DFT results

[r²SCAN+rVV10] one In atom on free-standing pristine monolayer 1T-ZrS2, where it lands (remark: the spin state depends on the k-mesh): Hirshfeld moment of In = 0.00 μB, net spin moment = 1 μB
[r²SCAN+rVV10] isolated In atom on defective free-standing ML 1T-HfSe2 (one V_Se, upper Se sublayer), where it lands from above (remark: the spin state depends on the k-mesh): Hirshfeld moment of In = 0.52 μB, net spin moment = 3 μB
[r²SCAN+rVV10] In on free-standing divacancy graphene, at its deepest site (remark: the spin state depends on the k-mesh): Hirshfeld moment of In = 0.15 μB, net spin moment = 1 μB
[r²SCAN+rVV10] single In atom on free-standing ML 1T-TiS2 with a top-bottom S vacancy pair at the shortest possible separation, where it lands (remark: the spin state depends on the k-mesh): Hirshfeld moment of In = 0.00 μB, net spin moment = 5 μB